{"compound": "(001) rock-salt SnSe surface", "system": "slab thickness = 12.0 Å", "method": "r²SCAN", "calculated smallest direct gap [eV]": 0.712, "experimental value": "bulk SnSe (orthorhombic, Pnma): smallest direct gap 1.2 eV (300 K)"}
{"compound": "monoclinic ordered GaSe0.25S0.75", "space_group": "Cm", "system": "two-dimensional structure, number of layers: 3", "method": "r2SCAN+D3(BJ)", "calculated smallest direct gap [eV]": 2.124}